Calculated properties

| formula | symmetry | functional | result |
|---|---|---|---|
| orthorhombic Ni$_3$Pt | Pmm2 | DFT (r2SCAN) | unscreened intraband plasma energy 5.75 eV; lowest bare plasma energy over all polarisations 5.30 eV; lowest-energy plasmon 23.40 eV; −ε′/ε″ (633 nm) 0.72; solar absorptance α$_s$ (opaque) 28 %; visible light transmittance of a 10 nm film 20 % |
| triclinic C$_5$H$_6$N$_2$NiO$_6$ | P-1 | r2SCAN+U+rVV10 | density of states effective mass for electrons 4.1 m₀; conduction-band effective DOS at room temperature 2.1e+20 per cm³; energy offset of the next same-spin conduction band 0.30 eV; ΔE from CBM to opposite-spin CBM 0.03 eV; hole effective mass m$_h$* 1.9 m₀; DOS effective mass m*$_{DOS}$ (holes) 4.3 m₀ |